hybrid DFT (HSE06) gives the hydrogen–silver complex (H_i–Ag_Si) in c-Si (charge +1, spin 1/2, about C1 symmetry, nucleus: Si with 4 Si at 2.36 to 2.37 Å, 3.76 Å from the atom with the most spin) (remark: the isotropic part lacks core polarization) a ²⁹Si HFC A_xx (principal value of smallest magnitude) of -13.8 MHz, an intermediate-magnitude principal value of the ²⁹Si hyperfine tensor of -14.4 MHz and a largest-magnitude principal value of the ²⁹Si hyperfine tensor of -28.0 MHz.